## the reaction Rh(CH2CHCH2)(CO)* → Rh(CO)* + CH2CHCH2* on Rh(211)
r2SCAN+rVV10//rev-vdW-DF2 results
remark: this method puts whole depositions too far uphill; the slab's lower magnetic state isn't used
reaction energy (each species adsorbed separately): -0.09 eV

## *CH2CHCCH → *CHCHCCH + *H over Ru(10-11)
RPBE//rev-vdW-DF2 results
remark: not checked against measurements
reaction energy (each species adsorbed separately): -0.36 eV